A surface Zr atom (bonded to 6 O, and to B of the adsorbate; 1.5 Å below the adsorbate-free surface's top heavy atom) beside reacted B2H6 (rearranged) on hydroxylated m-ZrO$_2$($\bar{1}$11) at a bridging OH coverage of 4.5 nm⁻² (θ = 0.75 nm⁻²) was studied in r2SCAN ΔSCF on r2SCAN+rVV10 geometries (remark: its lab check passed, but had no case like this; other products may be lower; less sure for a transition metal in a compound), where its E$_B$(Zr 3d5/2) − E$_B$(substrate Zr 3d5/2) equals 0.29 eV, its Zr 3d5/2 CLS in the initial-state approximation, relative to the substrate peak equals 0.23 eV and its final-state component of the Zr 3d5/2 CLS (referenced to the substrate line) equals 0.06 eV.